Computed values

a free-standing (111) film of 4 cation layers cut from polar orthorhombic (Pca21) Hf0.5Zr0.5O2, polar axis c, Hf and Zr in alternate planes, with 1 × (F⁻ added on the positive face and O replaced by F on the negative face) per 45 Å² cell
functional: HSE06 on r2SCAN+rVV10 geometries
remark: not checked against measurements; the k-mesh can miss a band edge
electron affinity (EA) based on the bulk conduction band edge, on the face with positive polarisation charge: 2.70 eV
electron affinity χ of the negatively poled surface, referenced to the bulk conduction band minimum: 2.25 eV

a free-standing (010) film of 6 cation layers cut from polar orthorhombic (Pca21) HfO2, polar axis c, with 2 NH3 taken up on each face per 26 Å² cell
functional: r2SCAN+rVV10
remark: not checked against measurements; sensitive to the arrangement of H; the k-mesh can miss a band edge
electron affinity (EA) based on the bulk conduction band edge, averaged over the top and bottom surfaces: 0.29 eV

substrate-free ZrO2 film 7 cation layers thick, cut parallel to the (001) plane of the monoclinic P21/c crystal, bare
functional: r2SCAN+rVV10
remark: not checked against measurements; the k-mesh can miss a band edge
electron affinity (EA) based on the bulk conduction band edge, averaged over the top and bottom surfaces: 3.46 eV

free-standing (100)-cut slab of Pbca TiO2 (brookite) containing 6 layers of metal atoms, indexed on a 9.2 × 5.4 × 5.1 Å cell, with 1 HCl taken up on each face per 28 Å² cell
functional: one-shot HSE06 on r2SCAN+rVV10 orbitals and geometries
remark: not checked against measurements; sensitive to the arrangement of H; one-shot gaps come out too wide in this compound; the k-mesh can miss a band edge
electron affinity (EA) based on the bulk conduction band edge, averaged over the top and bottom surfaces: 4.94 eV